Calculated properties

## Ba8Sr2Ca (space group C2/m)
DFT-r2SCAN results
net moment: 0.00 μB/atom

## Na2PuF8 (space group I4/mmm)
DFT-r2SCAN results
net moment: 0.18 μB/atom

## Ca2LaNi3Pt6 (space group R-3m)
DFT-r2SCAN results
net moment: 0.13 μB/atom

## Y6Pt2S (space group P21/c)
DFT-r2SCAN results
net moment: 0.13 μB/atom

## LaAg2O4 (space group C2/c)
DFT-r2SCAN results
net moment: 0.00 μB/atom

## Cu3Cr4Ti2Se12 (space group C2/c)
DFT-r2SCAN results
net moment: 0.55 μB/atom

## V12PdSi3 (space group Pmmm)
DFT-r2SCAN results
net moment: 0.00 μB/atom

## Na2CeTiCl8 (space group P2/m)
r²SCAN+U+rVV10 results
net moment: 0.17 μB/atom

## Li2Fe2O(PO4)2F (space group P1)
r²SCAN+U results
net moment: 0.00 μB/atom

## BaCuO2 (space group P63/mmc)
DFT-r2SCAN results
net moment: 0.25 μB/atom

## Rb3K2BaBr6 (space group C2/m)
r²SCAN+rVV10 results
net moment: 0.00 μB/atom

## YMn6In6 (space group Imm2)
DFT-r2SCAN results
net moment: 0.00 μB/atom

## La3GdO4Br4 (space group P4mm)
DFT-r2SCAN results
net moment: 0.00 μB/atom

## LiEu3(SO4)4 (space group Pm)
DFT-r2SCAN results
net moment: 0.28 μB/atom

## PdGeTeO6 (space group P-31c)
DFT-r2SCAN results
net moment: 0.00 μB/atom

## ordered Hf0.75Zr0.25Co2 (space group R3m)
DFT-r2SCAN results
net moment: 0.68 μB/atom

## Mn2AuI8 (space group C2/m)
r²SCAN+U+rVV10 results
net moment: 0.82 μB/atom

## FeNi12Pt3 (space group P4/mmm)
DFT-r2SCAN results
net moment: 0.85 μB/atom

## K3Sc2US6 (space group C2/m)
DFT-r2SCAN results
net moment: 0.00 μB/atom

## NiW3(PO4)6 (space group P1)
r²SCAN+U results
net moment: 0.00 μB/atom

## Ag7PdF12 (space group R-3)
DFT-r2SCAN results
net moment: 0.05 μB/atom

## KAlVBr6 (space group P-31c)
r²SCAN+U+rVV10 results
net moment: 0.00 μB/atom

## FeNb2O6 (space group P42/mnm)
r²SCAN+U results
net moment: 0.00 μB/atom

## Li3Mn2ScSe6 (space group C2/m)
DFT-r2SCAN results
net moment: 0.67 μB/atom